First-principles data

formula  case  method  remark  m$_{spin}$(coated FM slab) − m$_{spin}$(uncoated FM slab) [μB per molecule]
bare Co(0001) substrate  ordered monolayer of the phosphonic acid C4H11O3P (R-PO(OH)2 → RPO3* + H2, R = butyl), surface density 4.76 molecules per nm², 1 in each cell  optB88-vdW on rev-vdW-DF2 geometries  not checked against measurements; uncertain by about 0.2 μB  0.6